## Ta2CAl [R-3m], (11-20) surface, 6.2 Å film
DFT (PBEsol) results
average nearest-neighbor distance: 2.284 Å
separation of the film's two opposite outermost atomic planes: 4.649 Å
shortest interatomic distance d_min: 2.077 Å

## MoNiTiW [F4̄3m, #216], (110) facet, thickness t = 4.4 Å
DFT (PBE) results
average nearest-neighbor distance: 2.493 Å
separation of the film's two opposite outermost atomic planes: 2.325 Å
shortest interatomic distance d_min: 2.446 Å

## wurtzite SeZn [P6₃mc, #186], (112̄0) facet, thickness t = 6.1 Å
r2SCAN meta-GGA results
average nearest-neighbor distance: 2.396 Å
separation of the film's two opposite outermost atomic planes: 4.266 Å
shortest interatomic distance d_min: 2.371 Å

## HfPdSi [Pnma, #62], (010) facet, thickness t = 7.7 Å
DFT (PBEsol) results
average nearest-neighbor distance: 2.522 Å
separation of the film's two opposite outermost atomic planes: 6.045 Å
shortest interatomic distance d_min: 2.390 Å

## SiGe5As3P3, sheet
DFT (PBE) results
average nearest-neighbor distance: 2.381 Å
thickness t measured between outermost atomic centres: 5.065 Å
unit cell dimension a: 3.715 Å
lattice constant b: 21.59 Å
mean Ge–neighbor distance (4 nearest neighbors): 2.439 Å
mean Si–neighbor distance (4 nearest neighbors): 2.392 Å

## Pb₄SSe₂Te [P4mm, #99], (110) facet, thickness t = 12.3 Å
DFT (PBEsol) results
average nearest-neighbor distance: 2.843 Å
separation of the film's two opposite outermost atomic planes: 9.954 Å
shortest interatomic distance d_min: 2.694 Å

## CdMg₃O₆Zn₂ [P31m, #157], (101̄0) facet, thickness t = 14.9 Å
r2SCAN meta-GGA results
average nearest-neighbor distance: 1.959 Å
separation of the film's two opposite outermost atomic planes: 13.70 Å
shortest interatomic distance d_min: 1.856 Å

## α-SSn [Pnma, #62], 2D sheet, 1-layer
rVV10 results
average nearest-neighbor distance: 2.617 Å
thickness t measured between outermost atomic centres: 2.913 Å
unit cell dimension a: 4.106 Å
lattice constant b: 4.301 Å

## As₂Zr [Pnma, #62], (001) facet, thickness t = 9.0 Å
DFT (PBEsol) results
average nearest-neighbor distance: 2.629 Å
separation of the film's two opposite outermost atomic planes: 7.654 Å
shortest interatomic distance d_min: 2.577 Å

## B3 AlSb, (110) facet, thickness t = 8.7 Å
r2SCAN meta-GGA results
average nearest-neighbor distance: 2.659 Å
separation of the film's two opposite outermost atomic planes: 7.112 Å
shortest interatomic distance d_min: 2.646 Å

## GeSn [Fmmm, #69], (100) facet, thickness t = 8.2 Å
DFT (PBE) results
average nearest-neighbor distance: 2.726 Å
separation of the film's two opposite outermost atomic planes: 5.719 Å
shortest interatomic distance d_min: 2.554 Å

## BiCs₅Sb₂Sr₂ [I4mm, #107], (100) facet, thickness t = 9.0 Å
DFT (PBE) results
average nearest-neighbor distance: 3.655 Å
shortest interatomic distance d_min: 3.230 Å

## AlNTi₂ MAX phase, (112̄0) facet, thickness t = 6.0 Å
DFT (PBE) results
average nearest-neighbor distance: 2.182 Å
separation of the film's two opposite outermost atomic planes: 4.418 Å
shortest interatomic distance d_min: 1.931 Å

## Ge₂HfTi [Amm2, #38], (010) facet, thickness t = 7.6 Å
DFT (PBEsol) results
average nearest-neighbor distance: 2.668 Å
separation of the film's two opposite outermost atomic planes: 5.985 Å
shortest interatomic distance d_min: 2.607 Å

## Cu2Sb-type MnAlGe [P4/nmm], (100) surface, 7.7 Å film
DFT (PBEsol) results
average nearest-neighbor distance: 2.477 Å
separation of the film's two opposite outermost atomic planes: 6.084 Å
shortest interatomic distance d_min: 2.438 Å

## Ta2NbC3 [Immm], (010) surface, 9.0 Å film
DFT (PBE) results
average nearest-neighbor distance: 2.138 Å
separation of the film's two opposite outermost atomic planes: 6.824 Å
shortest interatomic distance d_min: 2.047 Å